Calculated properties

formula & case & theory & remark & result \\
\hline
non-crystalline Si₃N₄ with 4.3 surface NH₂ and 4.3 surface NH per square nanometer & Mo(CO)6 adsorbed on a full inhibitor layer of benzotriazole (bound by benzotriazole + NH2* → C6H4N3* + NH3; 3.4 per nm²), 1.16 nm² of surface per supercell & transition-state theory on HSE06-D3(BJ)//r²SCAN+rVV10 & not checked against measurements; one patch of a glass that a learned potential made; the slab has a lower form; with estimated vibrations & Arrhenius desorption activation energy of the intact molecule at 250 °C 0.58 eV; log10 of the rate constant for non-dissociative desorption in s⁻¹ at 150 °C 9.4; log10 of the rate constant for non-dissociative desorption in s⁻¹ at 250 °C 10.8; log10 of the rate constant for non-dissociative desorption in s⁻¹ at 350 °C 11.7 \\
bare Ir(111) & aniline adsorbed, 1.02 nm² cell & transition-state theory on r²SCAN+rVV10 & - & Arrhenius desorption activation energy of the intact molecule at 250 °C 2.88 eV; log10 of the prefactor of molecular desorption in s⁻¹ at 250 °C 20.6; log10 of the rate constant for non-dissociative desorption in s⁻¹ at 150 °C -13.8; log10 of the rate constant for non-dissociative desorption in s⁻¹ at 250 °C -7.2; log10 of the rate constant for non-dissociative desorption in s⁻¹ at 350 °C -2.8; log10 of the rate constant for non-dissociative desorption in s⁻¹ at 450 °C 0.4 \\
amorphous MoO₃ surface bearing 4.1 OH groups per square nanometer, a model of the native oxide on Mo metal & bis(ethylcyclopentadienyl)ruthenium adsorbed, 1.46 nm² of surface per supercell & transition-state theory on r²SCAN+rVV10 & not checked against measurements; an electron probably moves on adsorption; its electronic state is in doubt; one patch of a glass that a learned potential made; the adsorbed molecule is an ion & Arrhenius desorption activation energy of the intact molecule at 250 °C 1.36 eV; log10 of the prefactor of molecular desorption in s⁻¹ at 250 °C 16.7; log10 of the rate constant for non-dissociative desorption in s⁻¹ at 150 °C 0.5; log10 of the rate constant for non-dissociative desorption in s⁻¹ at 250 °C 3.7; log10 of the rate constant for non-dissociative desorption in s⁻¹ at 350 °C 5.7; log10 of the rate constant for non-dissociative desorption in s⁻¹ at 450 °C 7.2 \\
model SiOCH: methylated a-SiO₂, 2.8 Si-CH₃ nm⁻², 1.4 OH nm⁻² & H2O adsorbed on a full inhibitor layer of (dimethylamino)trimethylsilane (bound by SiMe3(NMe2) + H* → SiC3H9* + C2H7N; 0.7 per nm²), 1.45 nm² of surface per supercell & transition-state theory on ωB97M-V//r²SCAN+rVV10 & r2SCAN+rVV10 missed its lab check on layers' densities and losses; one patch of a glass that a learned potential made; the slab may have a lower form & Arrhenius desorption activation energy of the intact molecule at 250 °C 0.20 eV; log10 of the rate constant for non-dissociative desorption in s⁻¹ at 150 °C 12.0; log10 of the rate constant for non-dissociative desorption in s⁻¹ at 250 °C 12.4; log10 of the rate constant for non-dissociative desorption in s⁻¹ at 350 °C 12.7; log10 of the rate constant for non-dissociative desorption in s⁻¹ at 450 °C 12.9 \\